DFT results

compound	space group	case	functional	remark	result
cubic InAl3As4	P-43m, no. 215	Ir substitutional on Al (Ir_{Al}), alloy with ordered site occupancies	DFT-r2SCAN	this charge state isn't settled	Bader charge of the Ir atom (defect charge 0) -0.25 e; Bader charge of the Ir atom (defect charge -1) -0.28 e; Bader charge of the Ir atom (defect charge -2) -0.36 e
ceria (cerium(IV) oxide)	Fm-3m, no. 225	Ir substitutional on Ce (Ir_{Ce})	DFT-r2SCAN	this charge state isn't settled	Bader charge of the Ir atom (defect charge +7) 2.36 e; Bader charge of the Ir atom (defect charge +6) 2.30 e; Bader charge of the Ir atom (defect charge +4) 2.22 e; Bader charge of the Ir atom (defect charge +3) 2.42 e; Bader charge of the Ir atom (defect charge +2) 2.21 e; Bader charge of the Ir atom (defect charge +1) 1.98 e
B-niobia	-	Ir substitutional on Nb (Ir_{Nb})	DFT-r2SCAN	-	Bader charge of the Ir atom (defect charge +4) 2.69 e; Bader charge of the Ir atom (defect charge +3) 2.58 e; Bader charge of the Ir atom (defect charge +2) 2.47 e; Bader charge of the Ir atom (defect charge +1) 2.33 e; Bader charge of the Ir atom (defect charge 0) 2.15 e; Bader charge of the Ir atom (defect charge -1) 1.96 e
Ga7AlAs8	F-43m	Ir on Ga's site, an ordered alloy, on the 4a site with 4 As neighbours at a mean 2.46 Å	DFT-r2SCAN	-	Bader charge of the Ir atom (defect charge +2) -0.22 e; Bader charge of the Ir atom (defect charge +1) -0.24 e; Bader charge of the Ir atom (defect charge 0) -0.30 e; Bader charge of the Ir atom (defect charge -1) -0.35 e